Simulation summary

crystal & case & theory & remark & result \\
\hline
coherent epitaxial Si$_{0.5}$Ge$_{0.5}$ film on Si(001) & Ge atom (bonded to 3 Si at 2.41 to 2.56 Å; 2.1 Å from the defect's centre; 0.7 Å into the Si0.5Ge0.5 from the interface) at a Si vacancy (charge 0; 2.1 Å into the Si0.5Ge0.5 from the interface) in a stack & r2SCAN ΔSCF on HSE06 geometries & atoms' shifts narrowly missed their lab check; one small model of the interface & Ge 2p binding energy shift with respect to the same atom without the defect -0.25 eV \\
4H-SiC & Be$_{Si}$, 4H polytype, charge -1, spin 1/2, on the hexagonal site of Si, about Cs symmetry, nucleus: Si with 4 C at 1.85 to 1.90 Å, 1.85 Å from the atom with the most spin, mean of 2 alike & DD-PBE0 on HSE06 geometries & - & local spin population from Voronoi analysis 0.006 electrons \\
rock salt Zn0.67Mg0.33O with Li on 4.17% of the cation sites and compensating vacancies on 2.08% of the O sites & stress-free, one quasi-random Zn30Mg16Li2O47 cell & r2SCAN & not checked against measurements & a-axis lattice constant 4.242 Å \\
melt-quenched amorphous InGaZnO$_{4}$ (quench rate 270 K/ps) & O atom (of a hydroxyl; neighbours Zn at 2.04 Å (which has 6 O), Zn at 2.06 Å (4 O), In at 2.24 Å (6 O); H at 0.975 Å; 0.98 Å from the defect) at interstitial H (charge +1; as a hydroxyl; nearest metals Zn at 2.4 Å, Zn at 2.5 Å, Ga at 2.6 Å, In at 2.8 Å and Zn at 2.8 Å) & r2SCAN with half a core hole & such values missed their lab check; a learned potential made the glass; includes a lasting rearrangement of the glass & shift in the O K-edge absorption threshold with respect to the same atom without the defect 2.30 eV; change in oxygen K-edge X-ray absorption centroid energy from that of the same atom without the defect 1.38 eV \\